Calculated properties

Task: estimate the r2SCAN0 result for CrF<sub>2</sub> (chromous fluoride) in P2<sub>1</sub>/c (+1.2% (100) biaxial strain).
Answer: calculated band gap 5.04 eV